{"formula": "VI2", "sg": "Pbcn", "xc": "r2SCAN meta-GGA", "maximum local magnetic moment [μ_B]": 2.68, "Js [T]": 0.37, "energy of the lowest non-ferromagnetic order relative to the ferromagnetic state [meV per magnetic atom]": 6}